DFT results

At the rev-vdW-DF2 level, Ga1 Se2 Ta2 (#166) (biaxially strained by +1.5% in the (0001) plane) shows a DOS near EF (about ±0.2 eV) of 0.459 states/eV per atom, an energy relative to the unstrained structure of 4.513 meV atom⁻¹ and an average in-plane normal stress (+ tensile, − compressive) of 2.421 GPa.
According to TASK, hexagonal Cr₂N (P = 16 GPa) has a DOS near EF (about ±0.2 eV) of 0.958 states/eV per atom.
At the GAM level, Al1 Nd1 Si2 (#164) (biaxially strained by +0.8% in the (0001) plane) shows a DOS near EF (about ±0.2 eV) of 2.246 states/eV per atom, a degree of spin polarisation around EF of 88.15 %, a largest atomic spin magnetic moment of 3.507 Bohr magnetons, an energy relative to the unstrained structure of 1.215 meV atom⁻¹ and an average in-plane normal stress (+ tensile, − compressive) of 1.450 GPa.
At the vdW-DF3-opt2 level, K1 Nb1 Se3 (#221) shows a DOS near EF (about ±0.2 eV) of 0.498 states/eV per atom.
According to vdW-DF-cx, As1 Se2 (#166) (lattice fixed to that of SbSe₂) has a DOS near EF (about ±0.2 eV) of 0.724 states/eV per atom.
According to LDA, VSiC2 (R3m) has a DOS near EF (about ±0.2 eV) of 0.556 states/eV per atom and a mean carrier speed at the Fermi energy of 2.440 10⁵ m/s.
At the LDA level, TiTaIrNi5 (Pmm2) (remark: doubtful: the average over energy may be far from the value at the Fermi level itself, and can even change the other way) shows a DOS near EF (about ±0.2 eV) of 0.402 states/eV per atom.
At the PBEsol level, B1 Ba1 Ca1 O6 Ru1 (#216) (remark: not the ground state) shows a DOS near EF (about ±0.2 eV) of 0.524 states/eV per atom, a degree of spin polarisation around EF of -6.07 % and a largest atomic spin magnetic moment of 0.574 Bohr magnetons.